crystal	symmetry	method	calculated bandgap energy [eV]
Hf$_{2}$PtS$_{3}$Se$_{3}$	Cm	HISS	1.8